Calculated properties

With DFT-PBEsol, we obtain for NiIr$_{2}$RuSi$_{8}$ (P2/m, No. 10) an electronic DOS in a window of about ±0.4 eV centered on the Fermi energy of 0.363 states/eV per atom.

With DFT-PBE, we obtain for WTa$_{3}$N$_{4}$ (P-6m2, No. 187) an electronic DOS in a window of about ±0.4 eV centered on the Fermi energy of 0.255 states/eV per atom, a G$_{VRH}$ of 206.4 GPa, a Hill Young's modulus E$_{H}$ of 516.5 GPa, a C$_{11}$ of 623.2 GPa, a C$_{12}$ of 176.5 GPa and a C$_{13}$ of 199.1 GPa.

Calculations on Cu substituting for Mn in KMn2As2 (I4/mmm) (1 in 10) with DFT (LDA) yield an electronic DOS in a window of about ±0.4 eV centered on the Fermi energy of 0.554 states/eV per atom, a spin polarization near E$_{F}$ of 12.66 %, a net magnetic moment of the simulation cell (spin only) of 2.288 Bohr magnetons and a largest atomic spin magnetic moment of 3.600 Bohr magnetons.

Calculations on a neutral gold vacancy defect in delta-SnAu (P6$_{3}$/mmc, No. 194) (32-atom cell) with DFT-PBE yield an electronic DOS in a window of about ±0.4 eV centered on the Fermi energy of 0.369 states/eV per atom.

Calculations on a neutral Sn vacancy (next to 1 Ge and 3 Sn) in Sn2GeSi (P3m1) (32-atom cell) with TPSS yield an electronic DOS in a window of about ±0.4 eV centered on the Fermi energy of 0.262 states/eV per atom.

Calculations on a substitutional phosphorus impurity at the carbon site in Si$_{4}$CGe$_{3}$ (Amm2, No. 38) (1 in 4) with optB88-vdW yield an electronic DOS in a window of about ±0.4 eV centered on the Fermi energy of 0.135 states/eV per atom.

Calculations on a neutral Al vacancy (site 1 of 3) in TiAl2 (Cmmm) (36-atom cell) with DFT-PBEsol yield an electronic DOS in a window of about ±0.4 eV centered on the Fermi energy of 0.556 states/eV per atom.

With optB88-vdW, we obtain for a neutral Mo-on-Se antisite in NbMoS2Se2 (P-6m2) (24-atom cell) an electronic DOS in a window of about ±0.4 eV centered on the Fermi energy of 0.457 states/eV per atom.

Calculations on gray tin (tin) with DFT-PBEsol yield an electronic DOS in a window of about ±0.4 eV centered on the Fermi energy of 0.089 states/eV per atom.

Calculations on a substitutional oxygen impurity at the nitrogen site (next to 2 Cr and 4 Hf) in CrHf$_{4}$N$_{5}$ (I4/m, No. 87) (1 in 15) with DFT-PBEsol yield an electronic DOS in a window of about ±0.4 eV centered on the Fermi energy of 0.393 states/eV per atom, a spin polarization near E$_{F}$ of 12.19 %, a net magnetic moment of the simulation cell (spin only) of 5.461 Bohr magnetons and a largest atomic spin magnetic moment of 1.971 Bohr magnetons.

Calculations on Sn$_{3}$Si$_{5}$ (P3m1, No. 156) with DFT-r2SCAN yield an electronic DOS in a window of about ±0.4 eV centered on the Fermi energy of 0.061 states/eV per atom.

Calculations on a substitutional antimony impurity at the bismuth site in NiAs-type nickel bismuthide (P6$_{3}$/mmc, No. 194) (6.25% Sb) with rev-vdW-DF2 yield an electronic DOS in a window of about ±0.4 eV centered on the Fermi energy of 0.620 states/eV per atom.